Computed values

With r2SCAN+D4, we obtain for Y₂CI₂ (R3̄m, rhombohedral) a formation energy per atom of -1.20 eV/atom.